Computed values

Formula, Symmetry, System, Method, Theoretical maximum bandgap in the neighbourhood of the Fermi energy [eV], Theoretical energy gap between occupied and unoccupied states [eV]
monoclinic Mg₈C₈GeN₁₅, #12, distant dopant pair, TM, 1.863, 0.254